Simulation summary

formula, space group, method, formation enthalpy [eV/atom]
V3C2 (vanadium carbide), "P4/mbm, no. 127", r2SCAN-L, -0.44